[HSE06 on r2SCAN geometries] amorphous indium gallium zinc oxide with an atomic ratio of In:Ga:Zn = 1:3:2, O atom (bonded to 1 In, 1 Ga and 1 Zn; 2.88 Å from the defect) at an O vacancy holding one H (charge -1; as H on metal; the missing O was bonded to 2 Ga and 1 Zn; nearest metals Zn at 1.9 Å, Ga at 2.0 Å, Ga at 2.7 Å, Ga at 3.2 Å and In at 3.4 Å) (remark: such values missed their lab check; a learned potential made the glass; metals trap two of the electrons, and in HSE06 such forms are almost never as stable as charge +1): ¹⁷O C_Q = 3.79 MHz
[r2SCAN on r2SCAN+rVV10 geometries] clean h-La2O3(0001) surface, Cl atom (in Cl3Hf; bonded to Hf) of the adsorbed product of the step HfCl4 → HfCl3* + Cl*, surface coverage 0.83 nm⁻² (remark: the product may have lower forms; a little less sure, as it converged slowly): Q_Bader of Cl (final state, incl. core-hole charge) = 0.09 e, extra electrons in the adsorbate's Bader volumes with the core hole relative to the ground state (overestimate of charge transfer) = 0.26
[hybrid DFT (HSE06)] wurtzite gallium nitride (space group P63mc), vacancy–Fe defect pair (Va_Ga–Fe_Ga), spin-3 center in the -2 charge state, symmetry close to C1: net unpaired spin on all iron atoms combined = 4.07 electrons, net unpaired spin on all gallium atoms combined = 0.10 electrons, net unpaired spin on all nitrogen atoms combined = 1.83 electrons
[ωB97X-D3(BJ)] vapor-phase oxidative addition (OA) step IrH(CO)3 + NH3 → IrH2(NH2)(CO)3: Hirshfeld (stockholder) charge of iridium in the product = 0.09 e
[r2SCAN+rVV10] amorphous SiO2 with 4.1 OH per nm², gain peak (mostly the antisymmetric deformation of CH3 bonded to Si) in the infrared difference spectrum (after less before, reacting groups only, field normal to the surface, 20 cm-1 line width) of the step O-H* + SiMe3(NMe2) → O-SiMe2(NMe2)* + CH4, 1.5 nm² cell (remark: not checked against measurements; one small patch, and a learned potential made the glass; noisy force constants; the product may have lower forms): height-matched single-line IR intensity gained per simulation cell = 8.8 km/mol
[DFT-PBEsol] ZrO2:Ti (Pca2₁, Ti on 6.25% of cation sites), ε = +2% (biaxial), (001) film, Zr30Ti2O64 SQS supercell, uniform P reversal, spacer and polar layers trading places (remark: the same calculation in r2SCAN+rVV10 missed its lab check; probably an upper bound; real films switch at far lower fields): Ec (intrinsic, max. path slope, forward) = 32.2 MV/cm, intrinsic coercive field from max. dE/dP along the path, backward switching = 25.5 MV/cm
[ωB97X-D3(BJ)] gaseous Ti(NEt2)2⁺, doublet, rearranged, cation of: bis(diethylamido)titanium: q_Hirshfeld(Ti) = 0.57 e, spin population (Hirshfeld) of the titanium atom = 1.00
[HSE06 on r2SCAN geometries] a-InGaZnO4, H atom (neighbours Zn at 1.60 Å (which has 3 O), In at 1.90 Å (5 O); nearest O at 2.59 and 2.61 Å) at an O vacancy holding two H (charge 0; as two H on metals; the missing O was bonded to 3 In and 1 Zn; nearest metals Zn at 1.9 Å, In at 2.2 Å, In at 2.2 Å, In at 2.3 Å and Zn at 3.0 Å) (remark: such values missed their lab check, which had only other elements; a learned potential made the glass): ²H quadrupolar coupling constant (C_Q) = 0.075 MHz, electric field gradient asymmetry parameter = 0.31
[HSE06 on r2SCAN geometries] amorphous Ga-Zn oxide (Ga:Zn = 5:1), Ga atom (bonded to 4 O; 3.27 Å from the defect) at an O vacancy (charge +2; the missing O was bonded to 2 Ga and 1 Zn; nearest metals Ga at 2.0 Å, Zn at 2.4 Å, Ga at 2.9 Å, Ga at 3.0 Å and Ga at 3.1 Å) (remark: such values missed their lab check; a learned potential made the glass; includes a lasting rearrangement of the glass): ⁷¹Ga NMR quadrupolar coupling parameter C_Q = 33.9 MHz
[optB88-vdW//rev-vdW-DF2] Mo2N(001) slab (β phase, Mo/N termination) with CH2NH2 adsorbed (remark: the same calculation in rev-vdW-DF2 missed its lab check; the program warned about an electronic state): E_form (ref. CH4(g), NH3(g), H2(g)) = -0.09 eV
[dielectric-dependent range-separated hybrid r2SCAN] Mg on Mo's site in free-standing monolayer 2H-MoS2 (remark: such values missed their lab check): trap level Et − Ev (0/1+) = 0.47 eV, trap depth Ec − Et (0/1+) = 2.29 eV, defect level ε(+1/0) with respect to the vacuum level = -6.19 eV, trap level Et − Ev (1-/0) = 1.39 eV, trap depth Ec − Et (1-/0) = 1.36 eV, defect level ε(0/-1) with respect to the vacuum level = -5.27 eV
[RPBE//rev-vdW-DF2] the reaction cyclo[CCCHCHCH]* → CCHCHCHC* on Rh(211) (remark: not checked against measurements): ΔE_rxn (species adsorbed separately) = -1.07 eV
[r2SCAN with spin–orbit coupling] PtLuSi (space group Pnma), r2SCAN-optimized geometry with lattice parameters b < a < c: ballistic conductance per unit area across the (111) plane = 0.490 ×10¹⁵ S/m²
[DFT-PBEsol] a single Co adatom on Ru(0001) with Si in a quarter of its top layer (remark: the same calculation in r2SCAN+rVV10 missed its lab check on metal adatoms; the added element's arrangement is assumed): adatom adsorption energy, E_ads = E(slab+atom) − E(slab) − E(atom) = -4.759 eV
[harmonic transition-state theory on RPBE//rev-vdW-DF2] the reaction Ti(CH3CH(CH3)OH)(CH3CH(CH3)O)2(NH)* → Ti(CH3CH(CH3)O)2(NH)* + CH3CH(CH3)OH* on N/Ti-terminated TiN(100): log10(kf/s⁻¹) at 200 °C = 9.0, log10(kf/s⁻¹) at 300 °C = 9.7, log10(kf/s⁻¹) at 400 °C = 10.2, log₁₀(k_−1/s⁻¹), reverse step, per site with θ = 1 for each reacting adsorbate, T = 300 °C = 7.4
[rev-vdW-DF2] H(ads) on Mo(110) predosed with Cl to 7.1 atoms per nm², in-plane cell area 1.12 nm² (remark: this method missed its lab check on clean surfaces): E_form (ref. H2(g)) = -0.27 eV, change in adsorption energy relative to the clean surface (positive = weaker binding) = 0.44 eV
[r2SCAN+rVV10] Cu(110) slab, initially bare, with Br surface coverage of 2.8 atoms per square nanometre, surface area of 0.72 nm² per cell: back-bond scission count per cell = 0.0
[DFT (LDA)] ZrO2 in the polar orthorhombic Pca2_1 phase, lattice-matched to the polar phase's (111) plane under +3% biaxial strain, in its own preferred orientation by energy (remark: not checked against measurements): shortest cell edge in the pseudocubic setting = 5.077 Å, intermediate axis length of the pseudocubic unit cell = 5.079 Å, pseudocubic long-axis length = 5.281 Å
[r2SCAN+rVV10//rev-vdW-DF2] reaction CoCp(CO)* → Co(CO)* + (Cp)* on Co(0001) (remark: the same calculation in rev-vdW-DF2 missed its lab check; the saddle has no imaginary mode on a rigid slab; its magnetic state may differ from rev-vdW-DF2's; the barrier may be far too high, as the path may not begin at the reactant's lowest pose): forward activation barrier from the adsorbed reactant = 0.73 eV
[hybrid DFT (HSE06)] bixbyite indium oxide (space group Ia-3), Fe at the In position, charge +1, spin 2, on the In site with 6 O at a mean 2.19 Å, about C2 symmetry, nucleus: O with 1 Fe at 2.03 Å and 3 In at 2.17 to 2.24 Å, 2.03 Å from the atom with the most spin, mean of 2 alike: ¹⁷O HFC principal value Aii (lowest in magnitude) = -2.93 MHz, principal component of A(¹⁷O) with the second-largest magnitude = -4.90 MHz, oxygen-17 hyperfine interaction tensor eigenvalue farthest from zero = -5.60 MHz, core-polarization contribution to the ¹⁷O isotropic hyperfine coupling constant = -0.75 MHz
[HSE06 (partly with r2SCAN force constants) + T-matrix and Boltzmann transport] BN (space group F-43m), F on N's site, charge +1, 1 unpaired electron, no free-carrier scattering, 1e20 defects/cm³ (remark: the same calculation in r2SCAN missed its lab check on dopants that give free carriers; leaves out scattering by the defect's spin or reorientation; from a small supercell, whose images affect the defect strongly; rough, as an atom is too loosely held to be harmonic; rough, as its distortion may be an artifact of one k-point): κ_lat at 300 K with the defects modeled as pure mass disorder = 849 W m⁻¹ K⁻¹
[r2SCAN+rVV10] clean (110) facet of W, inhibitor layer of dichlorodimethylsilane (bound by SiMe2Cl2 → SiC2H6* + 2 Cl*), A = 1.48 nm², θ = 0.7 molecules nm⁻² (remark: its electronic state is in doubt): covered area fraction (van der Waals spheres) = 0.30, diameter of the largest opening between the molecules = 6.2 Å, mean height of the topmost atoms of the molecules above the surface = 4.1 Å
[rev-vdW-DF2//r2SCAN+rVV10] (110)-oriented ZnF2 surface, reaction Zn* + 2 F* + 2 Al(CH3)3(g) → Zn vacancy + Zn(CH3)2(g) + 2 AlF(CH3)2(g) at a top Zn atom (originally bonded to 5 F), surface area of 1.65 nm² per cell (remark: r2SCAN+rVV10 missed its lab check on which materials etch): ΔE_overall per atom removed = 0.57 eV
[ωB97M-V//r2SCAN+rVV10] TiBr4 adsorbed on Cl-terminated Si(100)-(2×1) with one Cl per dimer atom, 0.85 intact molecules per nm² (remark: not checked against measurements): electronic adsorption energy ΔE_ads, exothermic negative = -0.41 eV
[B2GP-PLYP-D3(BJ)//ωB97X-D3(BJ)] gas-phase electron-impact dissociative ionization e + SiHClBrI → SiHBrI⁺ + Cl + 2e (remark: not checked against measurements): thermodynamic threshold energy at 0 K = 11.91 eV
[r2SCAN-D4//ωB97X-D3(BJ)] polar dissociation of an isolated Lu(OH)3 molecule to Lu(OH)2⁺ and OH⁻ by electron impact (remark: not checked against measurements): thermodynamic threshold energy at 0 K = 9.50 eV
[HSE06-D3(BJ)//r2SCAN+rVV10 with a ωB97M-V cluster correction] otherwise Cl-covered Si(001)-2×1, reaction SiCl2(g) → SiCl2* (addition to dangling bonds; the Si atom bridges the two sites) at the two atoms of one dimer (bare Ge and bare Ge), 2.36 nm² cell (remark: not checked against measurements): ΔE_rxn from the separated reactants to the product = -1.92 eV
[optB86b-vdW on r2SCAN geometries] WSi2 (space group I4/mmm), Au migration by the vacancy mechanism, on Si's site, paired with a vacancy of Si (remark: not checked against measurements; activation energies built on it missed their lab check): Em in the (001) plane = 0.59 eV, upper limit on the migration energy for diffusion in all three dimensions = 1.47 eV, peak energy of the highest impurity–vacancy exchange step, measured from the most strongly bound impurity–vacancy pair = 0.45 eV
[PBEsol + transition-state theory with r2SCAN vibrations] ruthenium vacancy on the Ru/Si-terminated (110) face of RuSi in the CsCl structure, non-reconstructed surface (remark: the same calculation in r2SCAN missed its lab check on pure metals' adatoms): log10 of the defect diffusion coefficient in cm²/s at 300 °C perpendicular to [001] = -30.7, common logarithm of the surface mass-transport product δD (cm³/s) across [001] in stoichiometric material at 100 °C = -60.3, common logarithm of the surface mass-transport product δD (cm³/s) across [001] in stoichiometric material at 300 °C = -42.4, common logarithm of the surface mass-transport product δD (cm³/s) across [001] in stoichiometric material at 400 °C = -37.4
[PBEsol (partly with r2SCAN force constants) + T-matrix and Boltzmann transport] ZB gallium arsenide, H at the As position, q = +2, H relaxed off-site, no electron–phonon scattering, defect density 1e20 cm⁻³ (remark: the same calculation in r2SCAN missed its lab check on dopants that give free carriers; the defect's scattering is probably a little low; rough, as an atom is too loosely held to be harmonic): κL reduction at 300 K = 70 %, additional thermal resistivity at 300 K = 65 m K/kW
[scalar-relativistic LDA] isolated system of one neutral germanium atom and one neutral lutetium atom, pair energy minus the sum of the isolated-atom energies, lowest state found (remark: not checked against measurements): energy relative to the separated atoms at R = 1.4 Å = 26.90 eV, energy relative to the separated atoms at R = 1.5 Å = 16.70 eV, energy relative to the separated atoms at R = 1.6 Å = 10.05 eV, energy relative to the separated atoms at R = 1.8 Å = 2.730 eV, energy relative to the separated atoms at R = 2 Å = -0.534 eV, energy relative to the separated atoms at R = 2.2 Å = -2.349 eV
[r2SCAN-D4//ωB97X-D3(BJ)] O2CH⁻ formation from Ru(O2CH)3 by gas-phase DEA with loss of neutral Ru(O2CH)2 (remark: not checked against measurements): thermodynamic threshold energy at 0 K = 0.11 eV